DFT results

Within r²SCAN, tetragonal MgCd2HgS4 (#121) is found to have an average volume per atom of 24.8 A^3/atom.

rhombohedral CsTaCl6 (#148) was studied in MS-PBEl, where its average volume per atom equals 39.0 A^3/atom.